Pb2HgBr2F2 (I4/mmm) by HSE06+D3 -> net magnetic moment 0.00 μB per atom
LiCuIn2S4 (I-4) by HSE06 hybrid DFT -> net magnetic moment 0.00 μB per atom